With rev-vdW-DF2, we obtain for SiN(C(CH3)(NCH3))(CH3) adsorbed on the mixed Co/Si-terminated CoSi2(110) surface a net Bader charge on the adsorbate of 0.16 e, a work function change on adsorption (one adsorbate per 1.21 nm²) of -1.45 eV and a highest harmonic wavenumber of the adsorbate of 3084 cm-1. With rev-vdW-DF2, we obtain for SiH2I2 on PtSi(011) (axes b < a < c), Si termination, precovered with 15.8 Si per nm² (1.58 nm² of surface per periodic cell) (remark: the search may have missed a lower arrangement of the layer) a net Bader charge on the adsorbate of 0.01 e, a work function change on adsorption of -0.20 eV and a highest harmonic wavenumber of the adsorbate of 2188 cm-1. Calculations on ZrCl4 on H-covered GaN(0001) where H occupies 3/4 of the top-layer Ga atoms (molecularly adsorbed at 0.95 per nm²) with r2SCAN+rVV10 (remark: the slab has an unscreened polarization field; a bond of the surface opens) yield a net Bader charge on the adsorbate of -0.01 e and a vacuum level shift on adsorption of -0.23 eV. Calculations on Co(CH2CHCH2)(CO)3(ads) on (Co,Si)-terminated CoSi(100) with H preadsorbed at 15.4 nm⁻² (1.56 nm² of surface per periodic cell) with rev-vdW-DF2 (remark: an adsorbed state may be short-lived) yield a net Bader charge on the adsorbate of -0.61 e, a work function change on adsorption of 0.23 eV and a highest harmonic wavenumber of the adsorbate of 3117 cm-1. Calculations on N2H4 adsorbed on Ru(10-15) precovered with 1.8 (Cp) per nm² (1.69 nm² cell) with rev-vdW-DF2 yield a net Bader charge on the adsorbate of 0.14 e, a work function change on adsorption of -0.61 eV and a highest harmonic wavenumber of the adsorbate of 3406 cm-1. Calculations on CHOH adsorbed on a (211) iridium surface already carrying 1.6 ethylcyclopentadienyl ligands per square nanometer (1.82 nm² of surface per periodic cell) with rev-vdW-DF2 yield a net Bader charge on the adsorbate of -0.17 e, a work function change on adsorption of 0.04 eV and a highest harmonic wavenumber of the adsorbate of 3295 cm-1. Calculations on CH4/α-cristobalite SiO2(101) with 4.9 OCH3 nm⁻² (molecularly adsorbed at 0.61 per nm²) with r2SCAN+rVV10 yield a net Bader charge on the adsorbate of 0.00 e and a vacuum level shift on adsorption of 0.03 eV. Calculations on AlCpI adsorbed on Al/Cu-terminated η2-CuAl(001) (axes b < c < a) with rev-vdW-DF2 (remark: an adsorbate has partly split) yield a net Bader charge on the adsorbate of -0.03 e, a work function change on adsorption (one adsorbate per 1.23 nm²) of -0.30 eV and a highest harmonic wavenumber of the adsorbate of 3155 cm-1. With rev-vdW-DF2, we obtain for atomic Cl adsorbed on Ni-terminated δ-Ni2Si(100) (axes b < a < c) precovered with 2.9 PF3 per nm² (1.05 nm² cell) a net Bader charge on the adsorbate of -0.47 e, a work function change on adsorption of 0.16 eV and a highest harmonic wavenumber of the adsorbate of 257 cm-1. Calculations on adsorbed CH3C(CH2)NCHCHN on Al-terminated NiAl(100) with rev-vdW-DF2 yield a net Bader charge on the adsorbate of -3.66 e, a work function change on adsorption (one adsorbate per 1.0 nm²) of -0.17 eV and a highest harmonic wavenumber of the adsorbate of 3098 cm-1. Calculations on adsorbed SiH2I2 on NiSi(111) (mixed Ni/Si termination, Ni precoverage 7.8 nm⁻²) (1.16 nm² of surface per periodic cell) with rev-vdW-DF2 (remark: the surface itself rearranges; an adsorbate has partly split; an adsorbed state may be short-lived; it may split as it lands) yield a net Bader charge on the adsorbate of -0.11 e, a work function change on adsorption of -0.10 eV and a highest harmonic wavenumber of the adsorbate of 2142 cm-1. With rev-vdW-DF2, we obtain for NH2NH coadsorbed with acac on Mo(321) (acac preadsorbed at 1.8 nm⁻²) (1.67 nm² cell, acac: acetylacetonate) (remark: the layer has a lower arrangement that the search missed) a net Bader charge on the adsorbate of -0.55 e, a work function change on adsorption of -0.22 eV and a highest harmonic wavenumber of the adsorbate of 3331 cm-1. With r2SCAN+rVV10, we obtain for Si(OEt)4 adsorbed on amorphous HfO2 with 6.7 F per nm² (coverage 0.84 per nm², intact) (remark: one small patch, and a learned potential made the glass; the surface is metastable, as it has a lower form) a net Bader charge on the adsorbate of 0.11 e and a vacuum level shift on adsorption of -1.41 eV. Calculations on the SiH3 adsorbate on a tetragonal MoSi2(112) slab with Si termination and a pre-existing F adlayer of 16.9 atoms nm⁻² (1.24 nm² of surface per periodic cell) with rev-vdW-DF2 (remark: the surface itself rearranges; the layer rearranges into a higher form than its reference, and a lower one may exist; the layer has a lower arrangement that the search missed; may include a further rebuilding of the surface) yield a net Bader charge on the adsorbate of 0.35 e, a work function change on adsorption of -0.26 eV and a highest harmonic wavenumber of the adsorbate of 2217 cm-1. With r2SCAN+rVV10, we obtain for Si2H6 adsorbed on fluorinated rutile SnO2(110), with 4.7 terminal F and 4.7 bridging F per nm² (coverage 0.78 per nm², intact) (remark: the gap nearly closes, so it's sensitive to the cell and method; at best metastable, as a reacted form is lower in r2SCAN+rVV10; some Bader basins are ill defined) a net Bader charge on the adsorbate of 0.12 e. Calculations on CH3C(CH)CH3 adsorbed on Al-terminated D023-ZrAl3(110) with rev-vdW-DF2 yield a net Bader charge on the adsorbate of -0.94 e, a work function change on adsorption (one adsorbate per 1.47 nm²) of -0.47 eV and a highest harmonic wavenumber of the adsorbate of 3027 cm-1.